Task: estimate the GGA-PBE result for ZnTl$_{2}$Br$_{4}$ (P2$_{1}$).
Answer: CBM effective mass 0.91 m0

Q: What does PBE+D3(BJ) give for MoW$_{3}$S$_{2}$Se$_{6}$ (P3m1) (uniaxial strain ε = +1.2% along [11$\bar{2}$0]) (remark: doubtful)?
A: The CBM effective mass is 0.54 m0.

Q: What does mBJ give for anatase-type tin(IV) oxide?
A: The CBM effective mass is 0.30 m0.
Experimentally, SnO2 (P42/mnm) has an electron mass of 0.3 m_e (density-of-states).

Q: What does GGA-PBE give for InScO$_{3}$ (R32)?
A: The CBM effective mass is 0.35 m0.

Task: estimate the r²SCAN result for Sr3HfTi2O9 (P4/mmm) (-1.2% uniaxial strain along [001]).
Answer: CBM effective mass 0.68 m0

Q: What does GGA-PBE give for NaLiSb2F12 (R-3m)?
A: The CBM effective mass is 0.97 m0.

Task: estimate the GGA-PBE result for TiZr$_{2}$HfO$_{8}$ (P2).
Answer: CBM effective mass 0.84 m0

Task: estimate the GGA-PBEsol result for Y$_{2}$PF$_{3}$ (Cmmm) (at 6 GPa).
Answer: CBM effective mass 0.85 m0

Task: estimate the LDA result for ordered MoSe$_{1.25}$S$_{0.75}$ (Cm) (remark: doubtful).
Answer: CBM effective mass 0.65 m0

Q: What does r²SCAN give for SiO2 (Fddd) (+0.5% biaxial strain in the (001) plane)?
A: The CBM effective mass is 0.52 m0.
Experimentally, SiO2 (amorphous) has an electron mass of 0.5 m_e (film, tunnelling effective mass, thermally grown thin oxide, Fowler-Nordheim tunnelling).

Task: estimate the r²SCAN result for HgSbNI$_{2}$ (Amm2).
Answer: CBM effective mass 1.01 m0

Task: estimate the GGA-PBE result for a two-dimensional crystal of ordered GeS$_{0.5}$Se$_{0.5}$ (remark: doubtful).
Answer: CBM effective mass 0.20 m0

Q: What does PBE+D3(BJ) give for Al$_{3}$InP$_{2}$As$_{2}$ (Pm) (+1.6% (001) biaxial strain)?
A: The CBM effective mass is 0.33 m0.

Task: estimate the optB88-vdW result for Zn2SnSiO6 (R3) (+2% biaxial strain in the (0001) plane).
Answer: CBM effective mass 0.23 m0

Q: What does LDA give for AlIn$_{2}$P$_{2}$As (I$\bar{4}$m2)?
A: The CBM effective mass is 0.08 m0.

Q: What does GLLB-SC give for a two-dimensional crystal of cadmium dibromide (keeping the CdCl$_{2}$ lattice)?
A: The CBM effective mass is 0.43 m0.

Task: estimate the GLLB-SC result for a two-dimensional crystal of indium(II) sulfide.
Answer: CBM effective mass 0.67 m0

Q: What does GGA-PBE give for SrH4As2O8 (P-1)?
A: The CBM effective mass is 0.53 m0.

Task: estimate the GGA-PBEsol result for lithium tetrathiophosphate (I$\bar{4}$2m) (+2% uniaxial deformation along [110], cell otherwise fixed) (remark: doubtful).
Answer: CBM effective mass 1.17 m0

Task: estimate the LAK result for HfZr$_{2}$O$_{6}$ (P$\bar{3}$m1).
Answer: CBM effective mass 1.00 m0

Q: What does GGA-PBE give for MoInCsS$_{4}$ (F$\bar{4}$3m)?
A: The CBM effective mass is 0.96 m0.

Q: What does r2SCAN+rVV10 give for Cd2SnSiN4 (Pc) (+4.5% shear strain between [010] and [001])?
A: The CBM effective mass is 0.15 m0.

Task: estimate the GLLB-SC result for ScInCu$_{2}$O$_{4}$ (P$\bar{3}$m1) (+1.5% (11$\bar{2}$0) biaxial strain).
Answer: CBM effective mass 0.50 m0

Q: What does GGA-PBEsol give for HScO$_{2}$ (Pa$\bar{3}$) (keeping the HInO$_{2}$ lattice) (remark: doubtful)?
A: The CBM effective mass is 1.15 m0.

Q: What does GGA-PBE give for sodium tellurate(IV) (Pma2) (uniaxial strain ε = -0.75% along [100])?
A: The CBM effective mass is 0.96 m0.

Q: What does GGA-PBEsol give for HfSi$_{2}$O$_{6}$ (C222) (at 3 GPa)?
A: The CBM effective mass is 0.56 m0.

Q: What does LDA give for ordered AlSe$_{0.5}$S$_{0.5}$ (P$\bar{6}$m2)?
A: The CBM effective mass is 0.48 m0.

Task: estimate the LDA result for ordered Ge$_{2.5}$Si$_{0.5}$N$_{4}$ (Pm) (uniaxial strain ε = -1% along [010]).
Answer: CBM effective mass 0.33 m0

Q: What does GGA-PBEsol give for AlGa$_{5}$As$_{6}$ (Cm) (uniaxial strain ε = +1.6% along [001])?
A: The CBM effective mass is 0.03 m0.

Task: estimate the GGA-PBEsol result for AlBN$_{2}$ (R3m) (+1% uniaxial deformation along [0001], cell otherwise fixed).
Answer: CBM effective mass 0.42 m0

Q: What does revPBE give for BiSbSe$_{3}$ (Cc)?
A: The CBM effective mass is 0.25 m0.

Q: What does WC give for Zr$_{2}$BiNaO$_{6}$ (P4/mmm)?
A: The CBM effective mass is 0.42 m0.